DFT results

Formula  Space group  Case  Theory  Result  measured
hP16-WB3  P63/mmc  neutral W vacancy (site 2 of 2), 48-atom cell  mBEEF  N(E) within ~0.4 eV of E_F 0.142 states/eV per atom  -
CdSbO3  R3  V_{Sb} (q = 0) center (site 1 of 2), 30-atom cell, from the pure elements  SevenNet-l3i5 (machine-learned potential)  E_form 1.85 eV  -
distorted-rutile niobium dioxide  I4_1/a  V_{O} (q = 0) center (site 2 of 4), 48-atom cell  HSE12s  calculated maximum bandgap in the neighbourhood of the Fermi energy 0.911 eV; calculated HOMO-LUMO gap 0.911 eV  undoped NbO2 (I41/a): band gap = 0.88 eV
FeCaPN  P4/nmm  -  r²SCAN  frequency of the lowest Γ-point optical mode (negative values denote imaginary frequencies) 160.8 cm⁻¹  -
Ni2NbTiSi4  P4mm  V_{Ni} (q = 0) center, 32-atom cell  r²SCAN  average nearest-neighbor outward relaxation at the defect site -0.048 angstrom; displacement d_max of the most displaced host atom 0.231 angstrom  -
TaPt2Se3Te3  Cm  (010) surface, 7.7 Å film  HSE  calculated energy band gap 0.44 eV  -
Pt3RhSb8  R-3  V_{Pt} (q = 0) center, 24-atom cell  r²SCAN+rVV10  N(E) within ~0.4 eV of E_F 0.388 states/eV per atom  -
Nb6WRh  I4/mmm  (100) surface, 6.8 Å film  rev-vdW-DF2  N(E) within ~0.2 eV of E_F 1.106 states/eV per atom  -